La3Cu (space group P4/mmm), (110) surface, 12.8 Å film; r²SCAN+SOC; work function: 2.73 eV
PdLaSi(11-20) surface (space group P63/mmc, No. 194), slab thickness = 4.2 Å; DFT-HSE06; work function: 3.59 eV
GeGaSbSe, In_Ge center in a sheet, 1-in-9 replacement; DFT-r2SCAN (remark: doubtful); work function: 5.03 eV
ZnCoRhTa(110) surface (space group F-43m, No. 216), slab thickness = 4.2 Å; DFT (LDA); work function: 4.68 eV
Mg2LaAs2 (space group P-3m1), (11-20) surface, 10.9 Å film; r²SCAN+SOC; work function: 2.91 eV
AuPd4Sc5(101) surface (space group P4/mmm, No. 123), slab thickness = 12.8 Å; DFT (LDA); work function: 3.42 eV
MoW5Nb4(101) surface (space group P4/mmm, No. 123), slab thickness = 12.5 Å; DFT-r2SCAN; work function: 3.62 eV
rock-salt NpSe(110) surface, slab thickness = 12.1 Å; DFT-PBEsol; work function: 2.97 eV
Al2CoY, (001) thin film, around 14 Å in thickness; DFT-r2SCAN; work function: 4.06 eV
Al4Cu(10-11) surface (space group R-3m, No. 166), slab thickness = 9.7 Å; HISS; work function: 4.19 eV
Ag2Ba4N(010) surface (space group P21/m, No. 11), slab thickness = 3.8 Å; DFT-HSE06 (remark: doubtful: the cells may differ in a second way, such as a distortion that only some of them made, so their differences needn't come from the stated change); work function: 2.33 eV
Fe3Cr5(010) surface (space group Cmmm, No. 65), slab thickness = 7.9 Å; DFT-PBEsol (remark: doubtful: the cells may be in different spin or electronic states, so their differences needn't come from the stated change); work function: 4.94 eV
Ag8Sb(110) surface (space group I4/mmm, No. 139), slab thickness = 12.3 Å; HSEsol; work function: 4.25 eV
Ir2Si (space group Pnma), (100) surface, 5.3 Å film; DFT-PBEsol; work function: 5.18 eV
NiRu4(010) surface (space group Immm, No. 71), slab thickness = 3.7 Å; r²SCAN+rVV10; work function: 4.93 eV
LaCr2P2 (space group I4/mmm), (101) surface, 10.7 Å film; DFT-HSE06 (remark: doubtful); work function: 4.23 eV
Pd3In2Sb, (110) film, about 12 Å thick (on the ordered crystal's own axes), with Tl for the outermost In; rVV10; work function: 4.54 eV
Al5Ni3PtRu(110) surface (space group P4mm, No. 99), slab thickness = 4.2 Å; DFT-HSE06; work function: 4.83 eV
CoRh2Se6, (100) thin film, thickness ≈ 9 Å, indices referred to the ordered cell, S substituted for the outermost Se; optB88-vdW; work function: 5.35 eV
AlScGe(100) surface (space group P4/nmm, No. 129), slab thickness = 15.4 Å; DFT (LDA); work function: 4.04 eV
VCr2 (space group Cmcm), (010) surface, 6.1 Å film; DFT-PBEsol; work function: 4.95 eV
MnCr5Ta6(001) surface (space group Immm, No. 71), slab thickness = 19.4 Å; DFT-HSE06; work function: 4.89 eV
NiBaGe(100) surface (space group Pnma, No. 62), slab thickness = 11.7 Å; MS-PBEl; work function: 2.51 eV
Zn2AuTi, (110) thin film, ~9 Å thick, outermost Zn replaced by Cd; DFT-PBEsol; work function: 4.52 eV
InMnHf2(110) surface (space group P4/mmm, No. 123), slab thickness = 4.4 Å; v2-sregTM; work function: 4.26 eV
Mo2CSi(11-20) surface (space group P-6m2, No. 187), slab thickness = 7.4 Å; HISS; work function: 4.29 eV
ZnAu2Y3(110) surface (space group P4/mmm, No. 123), slab thickness = 5.0 Å; DFT-r2SCAN; work function: 3.37 eV
Ta4AuC2As (space group P-6m2), (11-20) surface, 4.8 Å film; DFT-HSE06; work function: 4.10 eV
AgSr8(101) surface (space group I4/mmm, No. 139), slab thickness = 8.4 Å; r²SCAN+rVV10+SOC; work function: 2.55 eV
MoW6(100) surface (space group C2/m, No. 12), slab thickness = 9.0 Å; DFT-PBEsol; work function: 4.31 eV
GaAgSr2(010) surface (space group Amm2, No. 38), slab thickness = 9.1 Å; DFT-PBEsol; work function: 2.86 eV
PdS(101) surface (space group P42/mmc, No. 131), slab thickness = 6.0 Å; TASK; work function: 5.84 eV